Relaxed structures from a DFT study of As on Ga's site next to Mg on Ga's site in GaAs (F-43m)

They can include metastable forms and reference structures, such as a clean host or a free molecule. Learned potentials proposed many of the starting structures, and made any amorphous part.

A periodic cell (As129Ga126Mg, charge +1), relaxed in r2SCAN:
256
Lattice="-11.3357 11.3357 11.3357 11.3357 -11.3357 11.3357 11.3357 11.3357 -11.3357" pbc="T T T"
As 12.747 9.918 -9.912
As 9.915 12.75 -9.915
Ga 11.333 8.495 -8.496
As 12.758 7.085 -7.086
As 9.91 9.923 -7.072
As 7.09 12.743 -7.073
Ga 8.528 8.442 -5.684
As 7.104 9.933 -4.259
As 4.25 12.775 -4.251
As 12.755 4.252 -4.248
As 9.945 7.085 -4.243
Ga 8.498 5.637 -2.901
As 5.646 8.476 -2.855
Ga 11.324 2.849 -2.834
Ga 17.001 2.838 -2.83
Ga 2.802 5.636 -2.78
Ga 14.167 5.676 -2.828
Ga 11.374 8.538 -2.843
Ga 8.566 11.373 -2.778
Ga 5.676 14.184 -2.824
Ga 2.836 17.008 -2.834
As 7.042 7.036 -1.459
As 9.997 9.966 -1.459
As 12.744 1.428 -1.416
As 18.42 1.417 -1.418
As 4.227 4.206 -1.414
As 9.907 4.276 -1.409
As 15.585 4.253 -1.416
As 12.749 7.087 -1.414
As 4.242 9.933 -1.396
As 1.427 12.743 -1.411
As 7.092 12.767 -1.408
As 4.252 15.593 -1.415
As 1.417 18.422 -1.418
Ga 11.329 0.009 -0.004
Ga 2.807 2.805 0.014
Ga 8.495 2.841 -0.005
Ga 14.178 2.827 -0.001
Ga 19.83 2.829 0.004
Ga 5.6 5.637 -0.003
Ga 11.353 5.665 0.032
Ga 16.997 5.666 0.007
Ga 2.817 8.442 0.027
Mg 8.526 8.556 0.026
Ga 2.827 14.188 -0.001
Ga 2.83 19.835 0.004
Ga 5.723 11.373 0.065
As 7.087 -1.415 1.414
As 4.251 1.414 1.42
As 9.915 1.426 1.414
As 15.595 1.411 1.412
As 1.413 4.247 1.424
As 12.773 4.232 1.417
As 18.418 4.246 1.423
As 7.092 4.276 1.406
As 4.258 7.085 1.444
As 1.429 9.923 1.409
As 12.746 9.917 1.42
As -1.414 12.75 1.414
As 9.923 12.744 1.422
As 4.224 12.765 1.411
As 1.411 15.593 1.416
As 9.957 7.03 1.456
As 7.042 9.966 1.496
Ga 11.332 -2.825 2.831
Ga 2.834 -0.003 2.836
Ga 8.497 0.009 2.828
Ga 14.156 0.014 2.816
Ga 19.834 -0.006 2.832
Ga -0.006 2.83 2.839
Ga 5.666 2.849 2.823
Ga 11.333 2.841 2.832
Ga 16.997 2.829 2.839
Ga 2.827 5.661 2.847
Ga 14.168 5.67 2.835
Ga 0.005 8.495 2.832
Ga 11.339 8.474 2.838
Ga 2.837 11.335 2.847
Ga 0.004 14.166 2.829
Ga 5.672 14.169 2.838
Ga 2.836 17.003 2.832
Ga 8.533 5.665 2.852
Ga 5.657 8.538 2.873
Ga 8.484 11.358 2.864
As 4.263 -1.415 4.241
As 9.911 -1.414 4.247
As 15.583 -1.414 4.226
As 1.418 1.418 4.25
As 7.084 1.428 4.243
As 12.749 1.419 4.249
As -1.419 4.258 4.245
As 7.087 7.087 4.248
As -1.411 9.918 4.246
As 9.92 9.917 4.245
As -1.411 15.583 4.247
As 4.248 15.586 4.249
As 7.083 -4.251 4.251
As 9.918 4.232 4.272
As 4.253 4.252 4.255
As 15.59 4.254 4.252
As -4.253 7.086 4.252
As 1.415 7.085 4.257
As 12.767 7.085 4.266
As 4.226 9.922 4.285
As 1.415 12.754 4.253
As 7.084 12.777 4.28
Ga 14.131 -2.779 5.631
Ga -2.82 14.14 5.642
Ga -5.615 16.971 5.637
Ga 5.667 -5.668 5.669
Ga 11.325 -5.665 5.669
Ga 2.855 -2.833 5.654
Ga 8.493 -2.829 5.666
Ga 0.012 0 5.672
Ga 5.669 0.008 5.66
Ga 11.317 0.014 5.655
Ga 16.953 0.018 5.65
Ga 2.835 2.834 5.669
Ga 8.499 2.827 5.678
Ga 14.158 2.849 5.657
Ga -2.836 2.852 5.662
Ga -5.668 5.673 5.671
Ga -0.003 5.668 5.671
Ga 5.673 5.676 5.667
Ga 11.336 5.67 5.667
Ga -2.831 8.5 5.665
Ga 2.819 8.502 5.69
Ga 8.503 8.506 5.664
Ga 0.001 11.333 5.669
Ga 5.666 11.343 5.678
Ga 11.332 11.33 5.664
Ga 2.835 14.17 5.67
Ga 0.012 16.996 5.662
As 15.545 -4.273 7.044
As 7.082 -7.075 7.096
As 4.252 -4.252 7.084
As 9.909 -4.251 7.085
As 1.451 -1.413 7.061
As 7.08 -1.414 7.083
As 12.727 -1.414 7.082
As -1.424 1.429 7.059
As 4.257 1.421 7.082
As 9.913 1.411 7.094
As 1.414 4.25 7.083
As -4.249 4.257 7.087
As 7.085 4.253 7.084
As 12.753 4.254 7.089
As -7.078 7.087 7.093
As -1.418 7.086 7.087
As 4.25 7.084 7.087
As 9.919 7.086 7.082
As -4.249 9.916 7.084
As 1.406 9.92 7.097
As 7.087 9.921 7.085
As 12.751 9.917 7.083
As -1.415 12.75 7.086
As 4.247 12.757 7.092
As -4.249 15.542 7.062
Ga 11.333 -8.503 8.509
Ga 8.493 -5.663 8.512
Ga 5.664 -2.831 8.503
Ga 11.313 -2.836 8.503
Ga 2.844 0.008 8.501
Ga 8.494 -0.004 8.504
Ga 14.151 0.018 8.452
Ga 0.003 2.833 8.507
Ga 5.671 2.838 8.5
Ga 11.34 2.829 8.496
Ga -2.83 5.671 8.507
Ga 2.834 5.668 8.502
Ga 8.507 5.666 8.496
Ga -5.662 8.501 8.508
Ga -0.007 8.503 8.509
Ga 5.668 8.505 8.498
Ga 11.335 8.5 8.498
Ga -2.835 11.332 8.499
Ga 2.825 11.343 8.504
Ga 8.503 11.339 8.5
Ga -5.672 14.143 8.498
As 9.912 -7.088 9.921
As 12.728 -4.256 9.924
As 7.078 -4.249 9.925
As 4.25 -1.414 9.922
As 9.911 -1.419 9.923
As 1.445 1.442 9.919
As 7.082 1.417 9.919
As 9.924 4.246 9.917
As -1.413 4.253 9.921
As 4.261 4.261 9.917
As -4.246 7.086 9.925
As 1.416 7.085 9.918
As 7.09 7.086 9.913
As -7.087 9.916 9.922
As -1.421 9.921 9.922
As 4.248 9.922 9.915
As 9.917 9.916 9.915
As -4.251 12.748 9.92
Ga 2.829 -2.83 11.338
Ga 8.493 -2.837 11.339
Ga 0.029 0.023 11.318
Ga 5.666 0.003 11.338
Ga 11.332 -0.006 11.333
Ga 8.505 2.829 11.33
Ga 2.851 2.851 11.336
Ga -5.663 5.671 11.34
Ga 0.004 5.67 11.338
Ga 5.677 5.673 11.328
Ga 11.336 5.67 11.33
Ga -2.831 8.504 11.34
Ga 2.831 8.506 11.328
Ga 8.504 8.499 11.328
Ga -5.671 11.332 11.336
Ga 5.669 11.332 11.329
Ga 11.326 11.325 11.339
Ga 11.317 -5.684 11.351
Ga -2.817 2.842 11.354
As 7.086 4.248 12.746
As 4.25 7.085 12.744
As 9.92 7.087 12.749
As 1.412 9.922 12.746
As 7.088 9.917 12.746
As 4.248 -4.25 12.754
As 9.914 -4.249 12.755
As 7.08 -1.419 12.751
As 4.249 1.421 12.758
As -4.25 4.253 12.757
As 1.418 4.251 12.755
As -7.084 7.086 12.753
As -1.414 7.084 12.756
Ga 5.668 8.5 14.148
Ga 8.495 -5.666 14.17
Ga 5.663 -2.836 14.17
Ga 2.829 -0.006 14.167
Ga 8.504 -0.01 14.16
Ga -0.002 2.831 14.169
Ga 5.674 2.832 14.168
Ga -2.833 5.67 14.175
Ga 2.835 5.671 14.16
Ga 8.516 5.652 14.152
Ga -5.662 8.503 14.164
As 4.249 -1.419 15.586
As 1.416 1.415 15.586
As 7.085 1.403 15.576
As -1.416 4.251 15.588
As 4.242 4.255 15.59
As 1.416 7.08 15.586
As 7.089 7.08 15.562
Ga 2.841 -2.836 17.012
Ga 5.669 -0.01 16.999
Ga 2.833 2.822 17.004
Ga -2.835 2.851 17.022
As -1.413 1.421 18.419
As 4.247 1.404 18.417
As 1.42 4.255 18.412
Ga 2.829 -0.01 19.839
As 1.405 1.403 21.255

A periodic cell (As129Ga126Mg, net moment 1 μB), relaxed in r2SCAN:
256
Lattice="-11.3357 11.3357 11.3357 11.3357 -11.3357 11.3357 11.3357 11.3357 -11.3357" pbc="T T T"
As 12.76 7.072 -7.07
As 9.914 9.915 -7.074
Ga 5.667 5.667 -5.666
Ga 11.334 5.656 -5.656
Ga 17.008 5.661 -5.663
Ga 8.494 8.493 -5.659
Ga 11.334 11.333 -5.658
Ga 8.5 14.168 -5.665
As 7.085 4.25 -4.25
As 4.26 7.096 -4.252
As 12.755 4.246 -4.247
As 9.918 7.082 -4.247
As 7.084 9.921 -4.249
As 4.246 12.752 -4.247
As 9.915 12.75 -4.249
Ga 11.338 2.831 -2.83
Ga 16.981 2.851 -2.809
Ga 2.845 5.687 -2.836
Ga 8.5 5.666 -2.83
Ga 14.153 5.682 -2.831
Ga 5.671 8.506 -2.83
Ga 11.327 8.507 -2.829
Ga 2.831 11.333 -2.831
Ga 8.5 11.334 -2.83
Ga 5.675 14.16 -2.834
Ga 2.855 16.977 -2.841
As 12.755 1.416 -1.416
As 18.353 1.468 -1.369
As 9.919 4.25 -1.416
As 4.253 4.254 -1.423
As 15.56 4.275 -1.415
As 7.085 7.086 -1.415
As 12.741 7.095 -1.415
As 4.25 9.919 -1.415
As 9.916 9.922 -1.413
As 7.087 12.748 -1.413
As 1.415 12.751 -1.416
As 4.262 15.573 -1.415
As 1.443 18.379 -1.417
As 0.031 -0.017 0.031
Ga 11.339 0.003 0
Ga 16.976 0.035 0.011
Ga 2.846 2.847 0.011
Ga 8.504 2.829 -0.003
Ga 14.163 2.841 0.003
Ga 19.764 2.878 -0.02
Ga 5.669 5.669 0.001
Ga 11.331 5.672 0.003
Ga 16.989 5.678 0.001
Ga 2.831 8.502 0
Ga 8.5 8.503 0.005
Ga 5.668 11.333 0.004
Ga 2.838 14.161 0.001
Ga 0.005 16.984 0.005
Ga 2.869 19.796 -0.029
As 7.088 -1.417 1.417
As 12.753 -1.415 1.415
As 4.256 1.415 1.414
As 9.92 1.418 1.418
As 15.557 1.421 1.441
As 7.084 4.242 1.409
As 1.411 4.254 1.412
As 12.746 4.255 1.42
As 4.248 7.083 1.414
As 9.916 7.086 1.419
As 1.409 9.918 1.41
As 7.084 9.918 1.421
As 4.252 12.75 1.42
As -1.417 12.751 1.416
As 1.422 15.576 1.422
As -1.418 18.379 1.443
As 21.167 1.472 1.467
As 1.486 21.17 1.487
Ga 5.676 -2.835 2.837
Ga 11.336 -2.828 2.828
Ga 16.998 -2.835 2.834
Ga 8.504 0.003 2.835
Ga 14.152 0.002 2.848
Ga 0.011 2.847 2.847
Ga 5.671 2.836 2.837
Ga 11.332 2.838 2.84
Ga 16.991 2.838 2.836
Ga -2.837 5.687 2.845
Ga 2.834 5.669 2.835
Ga 8.499 5.658 2.824
Ga 14.164 5.671 2.836
Ga -0.001 8.502 2.831
Ga 5.664 8.499 2.835
Ga 11.327 8.509 2.84
Ga -2.832 11.333 2.832
Ga 2.825 11.331 2.825
Ga 8.5 11.337 2.842
Ga 0 14.161 2.839
Ga 5.674 14.16 2.841
Ga 2.838 16.992 2.838
Ga 2.86 0.019 2.861
Ga 19.799 -0.03 2.859
Ga -2.842 16.977 2.856
Ga -0.03 19.796 2.87
As 12.756 -4.243 4.243
As 4.249 4.248 4.249
As 1.413 7.083 4.249
As 7.084 7.065 4.232
As 4.234 9.918 4.235
As -4.248 12.752 4.247
As 7.085 -4.253 4.252
As 18.417 -4.253 4.252
As 4.259 -1.421 4.26
As 9.918 -1.417 4.251
As 15.583 -1.416 4.251
As 1.413 1.415 4.257
As 7.086 1.419 4.253
As 12.74 1.418 4.261
As 18.408 1.422 4.259
As -1.423 4.254 4.253
As 9.917 4.256 4.256
As 15.58 4.254 4.256
As -4.253 7.096 4.26
As 12.747 7.087 4.251
As -1.416 9.919 4.251
As 9.915 9.92 4.259
As 1.419 12.75 4.253
As 7.085 12.749 4.261
As -1.416 15.573 4.263
As 4.254 15.581 4.255
Ga 2.836 -2.835 5.677
Ga 8.502 -2.835 5.667
Ga 14.169 -2.831 5.667
Ga 5.674 0.004 5.675
Ga 11.328 0 5.674
Ga 16.994 -0.002 5.674
Ga 2.836 2.836 5.672
Ga 8.501 2.84 5.671
Ga 14.165 2.833 5.669
Ga -5.667 5.667 5.668
Ga 0 5.669 5.67
Ga 5.666 5.67 5.666
Ga 11.331 5.678 5.677
Ga -2.831 8.506 5.672
Ga 2.834 8.499 5.665
Ga 8.47 8.496 5.656
Ga 0.003 11.333 5.669
Ga 5.663 11.304 5.664
Ga -2.834 14.16 5.676
Ga 2.84 14.16 5.675
As 7.047 9.87 7.047
As 12.78 -7.051 7.072
As 4.251 -4.253 7.086
As 9.917 -4.252 7.082
As 1.417 -1.417 7.089
As 7.086 -1.419 7.086
As 12.75 -1.417 7.086
As 4.252 1.419 7.087
As 9.914 1.419 7.087
As -4.251 4.25 7.086
As 1.408 4.242 7.085
As 12.75 4.249 7.084
As 7.086 4.258 7.087
As -7.085 7.083 7.082
As -1.416 7.086 7.086
As 4.231 7.065 7.085
As 9.915 7.102 7.092
As -4.25 9.921 7.085
As 1.42 9.918 7.085
As 12.745 9.92 7.069
As -1.414 12.748 7.088
As 4.26 12.749 7.086
As 7.083 15.576 7.084
Ga 8.492 -5.67 8.493
Ga 5.666 -2.835 8.502
Ga 11.332 -2.835 8.499
Ga 2.835 0.003 8.505
Ga 8.501 0 8.501
Ga -0.004 2.829 8.504
Ga 5.67 2.84 8.502
Ga 11.336 2.833 8.503
Ga -2.831 5.666 8.501
Ga 2.823 5.658 8.5
Ga 8.505 5.678 8.506
Ga -5.66 8.493 8.495
Ga 0.004 8.503 8.5
Ga 5.656 8.496 8.47
Ga 11.386 8.474 8.516
Ga -2.831 11.334 8.501
Ga 2.841 11.337 8.501
Mg 8.492 11.375 8.493
Ga -5.666 14.168 8.501
As 9.913 -7.086 9.913
As 7.082 -4.252 9.918
As 12.751 -4.249 9.918
As 4.25 -1.417 9.919
As 9.915 -1.419 9.916
As 1.418 1.418 9.92
As 7.087 1.419 9.915
As -1.417 4.25 9.92
As 9.917 4.249 9.918
As 4.255 4.256 9.918
As -4.248 7.082 9.918
As 1.418 7.086 9.917
As 7.091 7.102 9.916
As -7.075 9.915 9.915
As -1.414 9.922 9.916
As 4.258 9.92 9.916
As -4.25 12.75 9.915
As 9.953 9.847 9.954
Ga 11.325 -5.666 11.326
Ga 2.827 -2.828 11.337
Ga 8.498 -2.835 11.333
Ga 0 0.003 11.339
Ga 5.673 0 11.329
Ga 11.33 -0.002 11.331
Ga -2.831 2.831 11.338
Ga 2.839 2.838 11.333
Ga 8.502 2.833 11.336
Ga -5.657 5.656 11.334
Ga 0.002 5.672 11.332
Ga 5.676 5.678 11.332
Ga -2.83 8.507 11.328
Ga 2.839 8.509 11.328
Ga -5.659 11.333 11.335
Ga 8.515 8.473 11.387
As 4.26 1.418 12.741
As 1.42 4.255 12.746
As -1.415 7.095 12.742
As 4.25 7.087 12.748
As 7.068 9.92 12.745
As 7.071 -7.051 12.781
As 4.242 -4.243 12.756
As 9.917 -4.249 12.751
As 1.414 -1.415 12.754
As 7.085 -1.417 12.751
As -1.417 1.416 12.756
As -4.248 4.246 12.756
As 7.083 4.249 12.75
As -7.071 7.072 12.761
Ga 5.666 -2.831 14.169
Ga 2.847 0.002 14.153
Ga 0.002 2.841 14.164
Ga 5.669 2.833 14.166
Ga -2.831 5.682 14.154
Ga 2.835 5.671 14.164
As 4.251 -1.416 15.584
As 1.441 1.421 15.558
As -1.416 4.275 15.561
As 4.255 4.254 15.581
Ga 2.833 -2.835 16.999
Ga 0.01 0.035 16.977
Ga 5.673 -0.002 16.995
Ga 2.835 2.838 16.992
Ga -2.81 2.851 16.982
Ga 0 5.678 16.99
As 4.258 1.422 18.409
As -1.37 1.468 18.354
Ga 2.858 -0.03 19.799
Ga -0.021 2.878 19.765
As 1.467 1.472 21.168

A periodic cell (As129Ga126Mg, charge -1), relaxed in r2SCAN:
256
Lattice="-11.3357 11.3357 11.3357 11.3357 -11.3357 11.3357 11.3357 11.3357 -11.3357" pbc="T T T"
As 7.085 7.085 -7.087
As 12.76 7.055 -7.053
As 9.915 9.917 -7.087
Ga 5.671 5.671 -5.67
Ga 8.501 8.5 -5.668
Ga 11.333 11.332 -5.67
Ga 8.497 14.171 -5.667
Ga 11.339 5.646 -5.646
As 7.088 4.252 -4.252
As 4.263 7.099 -4.254
As 7.086 9.922 -4.252
As 9.915 12.75 -4.254
As 4.249 18.42 -4.25
As 12.756 4.236 -4.238
As 9.919 7.083 -4.25
As 4.238 12.752 -4.238
Ga 11.339 2.826 -2.824
Ga 16.988 2.847 -2.803
Ga 2.849 5.687 -2.84
Ga 8.503 5.669 -2.832
Ga 14.155 5.679 -2.828
Ga 5.675 8.508 -2.833
Ga 11.329 8.507 -2.833
Ga 2.826 11.334 -2.826
Ga 8.502 11.335 -2.834
Ga 5.673 14.16 -2.831
Ga 2.852 16.98 -2.836
As 12.758 1.413 -1.413
As 18.362 1.472 -1.364
As 9.918 4.249 -1.416
As 4.263 4.265 -1.423
As 15.563 4.276 -1.413
As 7.092 7.091 -1.416
As 12.741 7.095 -1.415
As 4.25 9.917 -1.415
As 9.919 9.924 -1.415
As 7.089 12.747 -1.414
As 1.412 12.753 -1.413
As 4.264 15.572 -1.413
As 1.446 18.381 -1.414
As 0.046 -0.007 0.046
Ga 11.339 0.004 0.001
Ga 16.986 0.035 0.011
Ga 2.839 2.841 -0.025
Ga 8.5 2.829 -0.004
Ga 14.167 2.84 0.005
Ga 19.757 2.885 0.009
Ga 5.675 5.674 -0.003
Ga 11.331 5.671 0.003
Ga 2.831 8.497 -0.001
Ga 8.504 8.506 0.004
Ga 5.669 11.331 0.004
Ga 2.839 14.163 0.003
Ga 0.006 16.99 0.006
Ga 2.875 19.785 -0.007
As 7.084 -1.417 1.417
As 12.757 -1.412 1.411
As 4.238 1.41 1.407
As 9.918 1.417 1.417
As 15.563 1.422 1.442
As 1.406 4.237 1.406
As 7.08 4.24 1.409
As 12.746 4.254 1.421
As 4.247 7.079 1.414
As 9.916 7.085 1.42
As 1.409 9.916 1.41
As 7.084 9.917 1.422
As 4.253 12.749 1.42
As -1.413 12.753 1.413
As 1.424 15.577 1.424
As -1.415 18.381 1.446
As 21.119 1.499 1.491
As 1.509 21.116 1.51
Ga 5.675 -2.839 2.839
Ga 11.337 -2.823 2.822
Ga 17.005 -2.83 2.828
Ga 8.5 0.001 2.834
Ga 14.156 0.004 2.847
Ga -0.025 2.841 2.839
Ga 5.658 2.826 2.826
Ga 11.331 2.835 2.837
Ga 16.993 2.843 2.84
Ga -2.84 5.687 2.849
Ga 2.825 5.656 2.825
Ga 8.496 5.654 2.824
Ga 14.161 5.674 2.838
Ga -0.002 8.497 2.831
Ga 5.662 8.495 2.834
Ga 11.325 8.509 2.843
Ga -2.826 11.334 2.826
Ga 2.825 11.329 2.825
Ga 8.501 11.334 2.845
Ga 0.003 14.163 2.839
Ga 5.678 14.157 2.844
Ga 2.842 16.993 2.842
Ga 2.85 -0.015 2.85
Ga 19.791 -0.003 2.863
Ga -2.836 16.98 2.852
Ga -0.007 19.785 2.875
As 12.757 -4.233 4.233
As 9.917 -1.417 4.25
As 1.406 1.41 4.238
As 7.082 1.418 4.249
As 4.245 4.244 4.245
As 1.414 7.079 4.247
As 7.084 7.064 4.233
As 4.234 9.917 4.234
As -4.238 12.752 4.238
As 7.088 -4.255 4.253
As 4.267 -1.421 4.267
As 15.586 -1.415 4.251
As 12.741 1.417 4.26
As 18.391 1.422 4.277
As -1.423 4.265 4.263
As 9.917 4.252 4.252
As 15.577 4.256 4.258
As -4.254 7.099 4.263
As 12.746 7.088 4.254
As -1.415 9.917 4.251
As 9.916 9.92 4.263
As 1.42 12.749 4.253
As 7.088 12.748 4.264
As -1.414 15.572 4.264
As 4.257 15.578 4.257
Ga 11.341 -5.646 5.644
Ga 5.676 -5.678 5.676
Ga 2.839 -2.839 5.675
Ga 8.504 -2.837 5.669
Ga 14.171 -2.829 5.664
Ga 5.678 -0.001 5.678
Ga 11.328 -0.001 5.673
Ga 16.985 0.003 5.684
Ga 2.826 2.826 5.658
Ga 8.498 2.838 5.667
Ga 14.163 2.834 5.672
Ga -5.67 5.671 5.671
Ga -0.003 5.674 5.675
Ga 5.662 5.665 5.662
Ga 11.327 5.675 5.675
Ga -2.833 8.509 5.676
Ga 2.834 8.495 5.663
Ga 8.47 8.494 5.662
Ga 0.004 11.331 5.669
Ga 5.665 11.301 5.665
Ga -2.832 14.16 5.674
Ga 2.844 14.157 5.678
As 7.049 9.875 7.049
As 12.781 -7.032 7.054
As 4.253 -4.255 7.089
As 9.918 -4.254 7.083
As 1.417 -1.417 7.084
As 7.09 -1.419 7.091
As 12.75 -1.418 7.086
As 4.249 1.418 7.082
As 9.914 1.418 7.086
As 1.409 4.24 7.081
As 12.749 4.25 7.085
As -4.252 4.252 7.089
As 7.085 4.256 7.086
As -1.416 7.091 7.092
As 4.232 7.064 7.084
As 9.92 7.097 7.088
As -4.252 9.922 7.086
As 1.422 9.917 7.085
As 12.746 9.922 7.078
As -1.414 12.747 7.089
As 4.264 12.748 7.088
As 7.087 15.574 7.087
Ga 8.501 -5.679 8.501
Ga 5.669 -2.837 8.504
Ga 11.334 -2.839 8.499
Ga 2.834 0.001 8.501
Ga 8.504 -0.002 8.504
Ga -0.004 2.829 8.5
Ga 5.667 2.838 8.498
Ga 11.334 2.834 8.503
Ga -2.832 5.669 8.503
Ga 2.823 5.654 8.496
Ga 8.503 5.681 8.504
Ga -5.669 8.5 8.502
Ga 0.004 8.506 8.504
Ga 5.662 8.494 8.471
Ga 11.372 8.477 8.527
Ga -2.835 11.335 8.502
Ga 2.845 11.334 8.501
Mg 8.509 11.363 8.509
Ga -5.667 14.171 8.497
As 9.915 -7.098 9.915
As 7.083 -4.254 9.918
As 12.751 -4.253 9.918
As 4.25 -1.417 9.917
As 9.918 -1.421 9.918
As 1.417 1.417 9.918
As 7.086 1.418 9.914
As -1.416 4.249 9.918
As 4.252 4.252 9.918
As 9.917 4.252 9.918
As -4.25 7.083 9.919
As 1.42 7.085 9.916
As 7.088 7.097 9.92
As -7.087 9.917 9.915
As -1.415 9.924 9.919
As 4.263 9.92 9.916
As -4.254 12.75 9.916
As 9.952 9.832 9.952
Ga 11.325 -5.677 11.325
Ga 5.644 -5.646 11.341
Ga 2.822 -2.823 11.338
Ga 8.499 -2.839 11.334
Ga 0.001 0.004 11.339
Ga 5.673 -0.001 11.329
Ga 11.332 -0.003 11.332
Ga -2.824 2.826 11.339
Ga 2.837 2.835 11.331
Ga 8.503 2.834 11.334
Ga -5.646 5.646 11.339
Ga 0.003 5.671 11.331
Ga 5.675 5.675 11.327
Ga -2.834 8.507 11.329
Ga 2.843 8.509 11.326
Ga -5.67 11.332 11.333
Ga 8.527 8.478 11.373
As 4.26 1.417 12.741
As 7.085 4.25 12.749
As 1.42 4.254 12.746
As -1.416 7.095 12.741
As 4.254 7.088 12.747
As 7.078 9.922 12.746
As 7.053 -7.032 12.782
As 9.918 -4.253 12.751
As 4.233 -4.233 12.757
As 1.41 -1.412 12.757
As 7.085 -1.418 12.751
As -1.413 1.413 12.759
As -4.238 4.236 12.757
As -7.054 7.055 12.76
Ga 5.664 -2.829 14.171
Ga 2.847 0.004 14.156
Ga 0.005 2.84 14.167
Ga 5.672 2.834 14.163
Ga -2.829 5.679 14.155
Ga 2.838 5.674 14.161
As 4.251 -1.415 15.586
As 1.441 1.422 15.563
As -1.413 4.276 15.563
As 4.258 4.256 15.577
Ga 2.828 -2.83 17.006
Ga 0.011 0.035 16.987
Ga 5.684 0.003 16.985
Ga -2.803 2.847 16.988
Ga 2.84 2.843 16.993
As 4.276 1.422 18.392
As -1.364 1.472 18.363
Ga 2.863 -0.003 19.791
Ga 0.009 2.886 19.757
As 1.491 1.499 21.119
